Calculated properties

At the SCAN level, LuPtSn (space group P-62m) (+2% biaxial strain in the (0001) plane) shows a density of states within about 0.2 eV of the Fermi level of 0.317 states/eV per atom.

According to GFN1-xTB (tight binding), WNb3S7Se (space group P3m1) (at 1.5 GPa) has a density of states within about 0.4 eV of the Fermi level of 0.765 states/eV per atom.

At the GLLB-SC level, WMoSe4 (space group P-6m2) (+1% biaxial strain in the (0001) plane) shows a hole mass (harmonic mean over directions) of 0.851 m_e.

At the PET-OMat-S (machine-learned potential) level, ordered Sn0.125Si0.875 (space group R3m) (remark: without LO-TO splitting) shows a highest zone-center phonon frequency of 488 cm⁻¹.

According to revPBE+D3(BJ), InS (space group C2/m) (+1% biaxial strain in the (001) plane, other dimensions held) has a lowest optical phonon at the zone centre (negative if imaginary) of 51.55 cm⁻¹.

At the PBE+D3(BJ) level, Sn2Ge2S7Se (space group P3m1) shows a density of 4.467 g/cm³, a mean distance to the nearest neighbour of 2.518 Å, a lattice constant a of 3.562 Å, a lattice constant c of 23.21 Å and a mean distance from the Ge site to its 6 nearest neighbours of 2.463 Å.

At the DFT-LDA level, Ni2Cu3Al5 (space group P4/mmm) (+3% shear strain between [001] and [100]) shows a theoretical band gap of 0.00 eV.

According to WC, zinc-blende GeC (space group F-43m) has a volume of 12.2 Å³ per atom.